MgCaRh2Ge2 (P4mm) / DFT-LDA / D(E) averaged from about 0.2 eV below to about 0.2 eV above E_F: 0.458 states/eV per atom
Mg7 Sn1 (#225) / SOGGA / volume: 22.4 Å³ per atom
InSnSb (P3m1) / HSE06 hybrid DFT / formation enthalpy: 0.01 eV/atom
Rb3KSe2 (P-4m2) / DFT (PBEsol) / lowest Γ-point phonon frequency excluding acoustic modes (imaginary reported as negative): 51.67 cm-1 / average electronic part of the relative permittivity: 3.401 / lattice thermal conductivity at 300 K, averaged over x, y and z: 1.272 W/mK / κ_L (⊥ c, 300 K): 1.305 W/mK / phonon thermal conductivity along the c-axis at 300 K: 1.207 W/mK / average κ_L at 300 K (isotopically pure): 1.276 W/mK
Cd3Be2S4Te (R3m) / PET-OMat-S+D3(BJ) (machine-learned potential) / volume: 22.1 Å³ per atom
xenon (#194) / HSE06+D3 / volume: 72.3 Å³ per atom
Pb2 Se3 Te1 Zn2 (#160) / PET-OMAD-S (machine-learned potential) (remark: without LO-TO splitting) / highest Γ-point phonon frequency: 204 cm-1
ScCuIn (P63/mmc) / MACE-MPA-0 (machine-learned potential) / elastic stiffness constant C44: 37.34 GPa / ν_VRH: 0.264 / longitudinal sound velocity v_l (polycrystalline): 4.476 km/s / speed of sound (shear waves, polycrystal): 2.534 km/s / Debye temperature from elastic wave velocities: 314.6 K